Computed values

When Ge₂SiC(112̄0) (R3m, rhombohedral) (7.1 Å thick layer) is calculated with LDA, the mean NN distance is 2.054 Å, the z_max − z_min of the slab's atomic positions is 6.601 Å and the shortest interatomic contact is 1.912 Å.

When WIn₂Al₄O₁₂ (P1, triclinic) is calculated with TPSS (remark: doubtful: it includes the strain energy of another functional's geometry), the ΔE_mix vs. R3̄ Al₆WO₁₂ and R3̄ In₆WO₁₂ is 40.05 meV per atom.

When CuGaI4 (C2/m) is calculated with LDA, the E_form is -0.62 eV/atom.

When the (100) surface of argutite (GeO₂) (13.3 Å thick layer) is calculated with HSE06@PBE, the EA is 5.99 eV.

We ran PET-OMAD-S (machine-learned potential) on NbScC₂ (R3̄m, rhombohedral) and found that its shear modulus (VRH average) is 154.6 GPa, its polycrystalline Young's modulus (Hill) is 373.8 GPa, its C11 is 423.1 GPa, its C12 is 106.5 GPa, its C13 is 119.2 GPa and its C33 is 389.6 GPa.

When neutral interstitial Se in Ba₃SSe₂ (P6̄m2, hexagonal) (36-atom supercell, elemental reference states) is calculated with GGA-PBE, the E_form is 0.45 eV.

We ran GGA-PBEsol on FeCo₃(111) (Pm3̄m, cubic) (6.0 Å thick layer) and found that its mean NN distance is 2.442 Å, its z_max − z_min of the slab's atomic positions is 3.971 Å and its shortest interatomic contact is 2.441 Å.

When the (11-20) surface of MgZnO2 (R-3m) (7.5 Å film) is calculated with GGA-PBEsol, the EA is 3.78 eV.

We ran GGA-PBEsol on the (10-10) surface of WMoSi2 (P-3m1) (8.1 Å film) and found that its surface energy γ is 2.36 J m-2.

When the (110) surface of TaNbTc2 (Fm-3m) (9.0 Å film) is calculated with r²SCAN, the work function is 4.63 eV.

When a neutral vacancy on the Ge sublattice (site 6 of 7) in Ge₇Si₃ (Cm, monoclinic) (calculated in a cell of 30 atoms) is calculated with LDA, the calculated highest occupied to lowest unoccupied eigenvalue gap is 0.000 eV.

We ran GGA-PBEsol on TlScSe₂(112̄0) (R3̄m, rhombohedral) (7.8 Å thick layer) and found that its valence band maximum below the vacuum level is 4.80 eV.

We ran PET-OMat-S (machine-learned potential) on Sn2Pb2SSe2Te (Pmmm) and found that its cell volume per atom is 29.6 Å³ per atom.

We ran GGA-PBE on B₂NP(112̄0) (P3m1, trigonal) (8.6 Å thick layer) and found that its EA is 3.90 eV.

When HgZnSeTe (R3m) is calculated with Stillinger-Weber (force field), the shear modulus (VRH average) is 19.55 GPa, the polycrystalline Young's modulus (Hill) is 52.57 GPa, the C11 is 79.55 GPa, the C12 is 42.25 GPa, the C13 is 42.74 GPa and the C33 is 94.40 GPa.

We ran HSE06@PBE on HgCdS₂(112̄0) (R3m, rhombohedral) (4.1 Å thick layer) and found that its calculated electronic band gap is 2.49 eV.

When Cl at the Se position (3-fold site) in ScInSe₃ (P6₃/mmc, hexagonal) (doped with 16.7% chlorine) is calculated with LDA, the calculated widest band gap in the vicinity of the Fermi level is 0.493 eV and the calculated highest occupied to lowest unoccupied eigenvalue gap is 0.000 eV.

When AuCoMn₂(110) (P4/mmm, tetragonal) (4.2 Å thick layer) is calculated with GGA-PBEsol (remark: not the ground state), the mean NN distance is 2.459 Å, the z_max − z_min of the slab's atomic positions is 2.106 Å and the shortest interatomic contact is 2.374 Å.

We ran GGA-PBE on a neutral vacancy on the Ag sublattice in delafossite InAgO₂ (R3̄m, rhombohedral) (calculated in a cell of 28 atoms) and found that its total magnetization of the cell is 1 μ_B and its largest on-site spin moment is 0.077 μ_B.

When a 2D sheet of ZrHf₂S₆ (C2/m, monoclinic) (1 layer thick) is calculated with LDA, the EA is 5.54 eV.

When the (110) surface of CoFe (Pm-3m) (15.4 Å film) is calculated with GGA-PBEsol (remark: doubtful: the cells may differ in a second way, such as a distortion that only some of them made, so their differences needn't come from the stated change), the density of states N(E) averaged over approximately EF ± 0.2 eV is 2.472 states/eV per atom.

When Cd₂Pt₅Pd₇Li₂ (I4̄2m, tetragonal) is calculated with GGA-PBEsol, the cell volume per atom is 14.8 Å³ per atom.

We ran WC on NiFe₃ (Cmmm, orthorhombic) and found that its total magnetic moment per atom is 1.88 μ_B/atom.

When a neutral vacancy on the S sublattice (next to 2 Hf and 1 Ta) in TaHfS₂Se₂ (Pm, monoclinic) (calculated in a cell of 24 atoms) is calculated with GGA-PBE, the density of states N(E) averaged over approximately EF ± 0.4 eV is 0.396 states/eV per atom.

When Ge at the As position (next to 6 Ca and 3 Hg) in Hg₃Ca₃As₂P (P3, trigonal) (1 out of 6) is calculated with GGA-PBE, the lattice parameter along the a axis is 7.682 Å, the c-axis length is 4.292 Å, the mean dopant–neighbour distance over the 9 closest atoms is 3.083 Å and the relative change in volume per atom is -0.003 %.

We ran GGA-PBEsol on Pd(001) (5.8 Å thick layer) and found that its mean NN distance is 2.715 Å, its z_max − z_min of the slab's atomic positions is 3.804 Å and its shortest interatomic contact is 2.715 Å.

We ran GGA-PBE on a neutral vacancy on the W sublattice in MoWO₆ (P4mm, tetragonal) (32-atom supercell, elemental reference states) (remark: doubtful: it includes the strain energy of another functional's geometry) and found that its E_form is 16.52 eV.

When SiGeO₄ (C222₁, orthorhombic) is calculated with r²SCAN, the bulk modulus B is 19 GPa.

When Mn3CuN (R-3m) is calculated with GGA-PBEsol (remark: not the ground state), the cell volume per atom is 10.3 Å³ per atom.

We ran GGA-PBE on F at the O position (next to 1 Si and 2 Sn) in Sn₃SiO₈ (Cmmm, orthorhombic) (1 out of 16) and found that its lattice parameter along the a axis is 6.802 Å, its lattice parameter b is 6.616 Å, its c-axis length is 6.274 Å, its mean dopant–neighbour distance over the 3 closest atoms is 2.198 Å and its relative change in volume per atom is 3.611 %.

When a neutral Si antisite on the C site (next to 4 Si) in WSiC₂ (P3m1, trigonal) (32-atom supercell, elemental reference states) is calculated with PW91 (remark: doubtful: it includes the strain energy of another functional's geometry), the E_form is 3.51 eV.

We ran GGA-PBE on a (100) thin film of CdAgLi₂ (~11 Å thick ({110} of the parent cubic lattice), outermost Ag replaced by Mg) and found that its work function is 3.21 eV.